First-principles data

compound & space group & functional & result \\
\hline
Ca2Pt3AgGa4 & P-4m2 & r²SCAN & density of states at the Fermi level with spin-orbit coupling 0.49 per eV per atom \\
AuTeO4 & Cmmm & r²SCAN+rVV10 & density of states at the Fermi level with spin-orbit coupling 0.42 per eV per atom \\
IrSe$_{4}$Sn & C2/m, #12 & r²SCAN+rVV10 & density of states at the Fermi level with spin-orbit coupling 0.59 per eV per atom \\
Ag$_{2}$Cl$_{8}$RbRe & P-1, #2 & r²SCAN+rVV10 & density of states at the Fermi level with spin-orbit coupling 0.25 per eV per atom \\
Ba2Rh2Sb & C2/c & r²SCAN+rVV10 & density of states at the Fermi level with spin-orbit coupling 0.20 per eV per atom \\
La$_{6}$PtS$_{3}$Se$_{2}$ & C2/m, #12 & r²SCAN+rVV10 & density of states at the Fermi level with spin-orbit coupling 0.42 per eV per atom \\
IrPd3Sn4 & Pm & r²SCAN & density of states at the Fermi level with spin-orbit coupling 0.26 per eV per atom \\
ZrTaSi & I4/mmm & r²SCAN & density of states at the Fermi level with spin-orbit coupling 0.45 per eV per atom; atomization energy per atom with SOC 6.68 eV per atom \\